Calculated properties

Al₂GeO [I4̄2d] | r²SCAN (remark: elastically unstable) | second-order elastic constant C11 71.6 GPa | second-order elastic constant C12 136 GPa | second-order elastic constant C13 75.1 GPa | second-order elastic constant C33 180 GPa | second-order elastic constant C44 39.3 GPa | second-order elastic constant C66 53.4 GPa
K₂Na₂ThSe₄ (potassium sodium thorium selenide) [C2/m] | r2SCAN+rVV10 | theoretical bandgap energy 2.6 eV